LiAgMoO₄ (I4̄)
functional: RPA@r2SCAN
remark: doubtful: it includes the strain energy of another functional's geometry
E_form: -1.66 eV per atom